Task: estimate the OFR2 result for Pt₂CuAu (I4/mmm, tetragonal) (remark: doubtful: it includes the strain energy of another functional's geometry).
Answer: ΔEf -0.01 eV/atom

Q: What does HSE06 give for LiVOsSn (F-43m, cubic)?
A: The effective mass of electrons is 0.64 m_0.